{"formula": "BaMo3Se3", "sg": "P63/m, #176", "xc": "r²SCAN", "calculated density [g/cm³]": 6.91, "E_compound − E_competing phases [meV per atom]": 61, "cohesive energy of the solid [eV atom⁻¹]": 4.77, "electronic density of states at the Fermi level N(EF) [per eV per atom]": 0.35}
{"formula": "InMg5Sc2", "sg": "Amm2, #38", "xc": "r²SCAN", "calculated density [g/cm³]": 3.03, "E_compound − E_competing phases [meV per atom]": 25, "cohesive energy of the solid [eV atom⁻¹]": 2.53, "electronic density of states at the Fermi level N(EF) [per eV per atom]": 0.58}
{"formula": "Sc3SnN2", "sg": "P63/mmc", "xc": "r²SCAN+rVV10", "calculated density [g/cm³]": 5.24, "E_compound − E_competing phases [meV per atom]": 6, "cohesive energy of the solid [eV atom⁻¹]": 6.03, "electronic density of states at the Fermi level N(EF) [per eV per atom]": 0.21}
{"formula": "K3SbSe4 (potassium tetraselenoantimonate)", "sg": "R3c, #161", "xc": "r²SCAN", "calculated density [g/cm³]": 3.52, "E_compound − E_competing phases [meV per atom]": -31, "cohesive energy of the solid [eV atom⁻¹]": 2.93}
{"formula": "Ge4Ru", "sg": "I4/mcm, #140", "xc": "r²SCAN", "calculated density [g/cm³]": 7.27, "E_compound − E_competing phases [meV per atom]": 222, "cohesive energy of the solid [eV atom⁻¹]": 4.30, "electronic density of states at the Fermi level N(EF) [per eV per atom]": 0.44}
{"formula": "double perovskite La2MgO6Rh", "xc": "r²SCAN", "calculated density [g/cm³]": 6.76, "E_compound − E_competing phases [meV per atom]": -34, "cohesive energy of the solid [eV atom⁻¹]": 6.00}
{"formula": "HfNZr2", "sg": "Cmc21, #36", "xc": "r²SCAN+rVV10", "calculated density [g/cm³]": 8.77, "E_compound − E_competing phases [meV per atom]": 18, "cohesive energy of the solid [eV atom⁻¹]": 6.93, "electronic density of states at the Fermi level N(EF) [per eV per atom]": 0.61}
{"formula": "AsCaP2", "sg": "P-1, #2", "xc": "r²SCAN", "calculated density [g/cm³]": 3.44, "E_compound − E_competing phases [meV per atom]": 39, "cohesive energy of the solid [eV atom⁻¹]": 3.62, "electronic density of states at the Fermi level N(EF) [per eV per atom]": 0.02}
{"formula": "Ba2La(CO3)3F", "sg": "P21/m", "xc": "r²SCAN", "calculated density [g/cm³]": 4.66, "E_compound − E_competing phases [meV per atom]": -3, "cohesive energy of the solid [eV atom⁻¹]": 6.22}
{"formula": "Ho2O2Se", "sg": "P-3m1, #164", "xc": "r²SCAN", "calculated density [g/cm³]": 8.67, "E_compound − E_competing phases [meV per atom]": -93}
{"formula": "MnO6SnTe", "sg": "P321, #150", "xc": "r²SCAN", "calculated density [g/cm³]": 6.12, "E_compound − E_competing phases [meV per atom]": 72, "cohesive energy of the solid [eV atom⁻¹]": 4.45}
{"formula": "Ag4Ba3Bi4", "sg": "Immm, #71", "xc": "r²SCAN+rVV10", "calculated density [g/cm³]": 8.55, "E_compound − E_competing phases [meV per atom]": 17, "cohesive energy of the solid [eV atom⁻¹]": 3.32, "electronic density of states at the Fermi level N(EF) [per eV per atom]": 0.16}
{"formula": "HgO4Sm2", "sg": "C2/m, #12", "xc": "r²SCAN", "calculated density [g/cm³]": 8.39, "E_compound − E_competing phases [meV per atom]": -56}
{"formula": "AuCa4Mg", "sg": "F-43m, #216", "xc": "r²SCAN", "calculated density [g/cm³]": 3.24, "E_compound − E_competing phases [meV per atom]": -1, "cohesive energy of the solid [eV atom⁻¹]": 2.61, "electronic density of states at the Fermi level N(EF) [per eV per atom]": 0.92}
{"formula": "Al2HfO5", "sg": "Cmcm, #63", "xc": "r²SCAN", "calculated density [g/cm³]": 5.87, "E_compound − E_competing phases [meV per atom]": 96, "cohesive energy of the solid [eV atom⁻¹]": 6.87}
{"formula": "Cu4S3Tl", "sg": "P4/mmm, #123", "xc": "r²SCAN", "calculated density [g/cm³]": 6.58, "E_compound − E_competing phases [meV per atom]": 6, "cohesive energy of the solid [eV atom⁻¹]": 3.62, "electronic density of states at the Fermi level N(EF) [per eV per atom]": 0.45}
{"formula": "Cr3S5Tl", "sg": "C2/m, #12", "xc": "r²SCAN+rVV10", "calculated density [g/cm³]": 5.10, "E_compound − E_competing phases [meV per atom]": -11, "cohesive energy of the solid [eV atom⁻¹]": 4.21}
{"formula": "Fe7O15Ti3", "sg": "Cc, #9", "xc": "r²SCAN", "calculated density [g/cm³]": 5.04, "E_compound − E_competing phases [meV per atom]": 30, "cohesive energy of the solid [eV atom⁻¹]": 5.77}
{"formula": "Ag12HgS6", "sg": "R-3, #148", "xc": "r²SCAN+rVV10", "calculated density [g/cm³]": 7.32, "E_compound − E_competing phases [meV per atom]": 38, "cohesive energy of the solid [eV atom⁻¹]": 3.09}
{"formula": "olivine-type GeMgMnO4", "xc": "r²SCAN+U", "calculated density [g/cm³]": 4.40, "E_compound − E_competing phases [meV per atom]": 4}
{"formula": "Ge3LiP3", "sg": "Pmc21, #26", "xc": "r²SCAN", "calculated density [g/cm³]": 3.64, "E_compound − E_competing phases [meV per atom]": 3, "cohesive energy of the solid [eV atom⁻¹]": 3.55}
{"formula": "Cu2Si3Zr2", "sg": "Cmcm, #63", "xc": "r²SCAN", "calculated density [g/cm³]": 6.15, "E_compound − E_competing phases [meV per atom]": 46, "cohesive energy of the solid [eV atom⁻¹]": 5.33, "electronic density of states at the Fermi level N(EF) [per eV per atom]": 0.30}
{"formula": "CuRh2Se4", "sg": "Fd-3m, #227", "xc": "r²SCAN+rVV10", "calculated density [g/cm³]": 7.20, "E_compound − E_competing phases [meV per atom]": -27, "cohesive energy of the solid [eV atom⁻¹]": 4.27, "electronic density of states at the Fermi level N(EF) [per eV per atom]": 0.74}
{"formula": "ZrCuGe2", "sg": "P4/nmm", "xc": "r²SCAN", "calculated density [g/cm³]": 7.55, "E_compound − E_competing phases [meV per atom]": -15, "cohesive energy of the solid [eV atom⁻¹]": 4.84, "electronic density of states at the Fermi level N(EF) [per eV per atom]": 0.40}